DFT results

1. cyclic C(CHC)CHCHCHCH adsorbed on the Mo(110) surface: rev-vdW-DF2 smallest bond length between C of the adsorbate and Mo of the surface 2.09 Å, maximum C-C bond length within the adsorbate 1.50 Å